Simulation summary

Crystal & Theory & E$_{form}$ vs. the atom in crystalline Si [eV] \\
\hline
Mg hop along O–Sn_Si–O at Si(110)/SiO$_{2}$ (model B, site 20, Sn at the Si⁴⁺ position, θ(Si–O–Si) = 138°, 142°) & HSE & -5.94 \\